elementary step CH3OH* → CH3O* + H* on Ru(0001) precovered with 1.9 cyclopentadienyl groups per nm², lateral cell area: 1.59 nm²; optB88-vdW//rev-vdW-DF2 (remark: the same calculation in rev-vdW-DF2 missed its lab check on clean surfaces' barriers; any barrier to entering the layer is left out); saddle-point energy with respect to the gaseous reactant -0.11 eV
the reaction Rh(MeCp)(chd)* → Rh(MeCp)* + chd* on Rh(111) precovered with 7.6 CO per nm², 1.57 nm² cell, chd: 1,3-cyclohexadiene; rev-vdW-DF2 (remark: this method missed its lab check on clean surfaces' barriers; the barrier may be too high, as the path starts above the reactants' lowest state; any barrier to entering the layer is left out); saddle-point energy with respect to the gaseous reactant -0.84 eV
reaction Ir(cod)(Cp)* → Ir(cod)* + (Cp)* on Ir(111) precovered with 7.4 O per nm², 1.61 nm² cell, cod: 1,5-cyclooctadiene; RPBE//rev-vdW-DF2 (remark: any barrier to entering the layer is left out; DFT didn't follow the whole path); saddle-point energy with respect to the gaseous reactant 2.55 eV
HCOOH* → HCO* + OH* on C6H6-precovered Mo(321) (1.2 C6H6/nm²), lateral cell area: 1.67 nm²; r2SCAN+rVV10//rev-vdW-DF2 (remark: the same calculation in rev-vdW-DF2 missed its lab check on clean surfaces' barriers; any barrier to entering the layer is left out); saddle-point energy with respect to the gaseous reactant -1.83 eV